According to r2SCAN ΔSCF, a metal with a share of the trapped electrons at interstitial H (charge -1; with two electrons trapped on metals) in amorphous InGaZnO4 (a-InGaZnO4) (remark: not checked against measurements; a learned potential made the glass; without the cell's charged background, about 0.2 eV higher per unit of positive charge; some sites may ionize in a larger cell; some sites aren't minima in HSE06; most sites include a lasting rearrangement of the glass; most sites are probably less stable than at charge +1) has a mean In 3d core-level binding-energy shift over the 14 sites bonded to 5 O (relative to the In mean in the defect-free film) of -0.46 eV, an average Zn 2p chemical shift at 23 zinc sites from the mean zinc binding energy in the defect-free film of -0.12 eV, a minimum Zn 2p core-level binding-energy shift over 23 Zn sites (relative to the Zn mean in the defect-free film) of -0.87 eV, a XPS binding-energy shift of Zn 2p from the zinc average in the defect-free film (highest value among 23 sites where the probed atom is Zn) of 0.27 eV, a mean Zn 2p core-level binding-energy shift over the 19 sites bonded to 3 O (relative to the Zn mean in the defect-free film) of -0.16 eV and a mean Zn 2p core-level binding-energy shift over the 3 sites bonded to 4 O (relative to the Zn mean in the defect-free film) of 0.03 eV.